Within r²SCAN, Cd2Si2AsP3 in C2 is found to have a longitudinal e_max of 0.14 C/m2, a maximum longitudinal piezoelectric coefficient d33* of 1.2 pC/N, a maximum piezoelectric strain constant in shear of 3.2 pC/N, a hydrostatic piezoelectric strain coefficient (magnitude) of 0.1 pC/N, a highest longitudinal piezoelectric coefficient g of 11.1 mV m/N and a max. thickness-mode k² of 0.1 %.

Within r²SCAN, monoclinic BaSi7N10 in Pc, #7 is found to have a longitudinal e_max of 0.27 C/m2, a maximum longitudinal piezoelectric coefficient d33* of 1.5 pC/N, a maximum piezoelectric strain constant in shear of 2.3 pC/N, a hydrostatic piezoelectric strain coefficient (magnitude) of 0.5 pC/N, a highest longitudinal piezoelectric coefficient g of 13.0 mV m/N and a max. thickness-mode k² of 0.2 %.